First-principles data

compound	symmetry	measured	functional	remark	ΔE_f [eV per atom]
Ga2Se2S	R3m	-	hybrid DFT (HSE06)	doubtful: it includes the strain energy of another functional's geometry	-0.62
monoclinic C18H8O4	P21/c	-	DFT (LDA)	doubtful: it includes the strain energy of another functional's geometry	-0.16
tetragonal MnAgGa2	P4/mmm	-	MS-B86bl	doubtful: it includes the strain energy of another functional's geometry	-0.09
tetragonal ordered IrGa0.2Al0.8	P4/mmm	-	SOGGA	-	-0.82
monoclinic BiTaS4	C2/m	-	r2SCAN+D3(BJ)	-	-0.80
Sc9Al3N2	P-3m1	-	MACE-MPA-0 (machine-learned potential)	-	-0.85
monoclinic LuIBr	P21/m	-	rVV10	-	-1.53
monoclinic Rb3KCu2As2	Pm	-	PET-MAD-S 1.6+D3(BJ) (machine-learned potential)	-	-0.43
orthorhombic MoRu2Co	Cmcm	-	DFT (PBEsol)	-	-0.09
BaPdSn2	C2/c	-	DFT (r2SCAN)	-	-0.67
hexagonal Nb2MoCrN4	P-6m2	-	DFT (r2SCAN)	-	-0.77
tetragonal dicobalt phosphide	I4/mmm	Co2P (Pnma): formation enthalpy -46.9 kcal/mol (298 K)	DFT (r2SCAN)	-	-0.47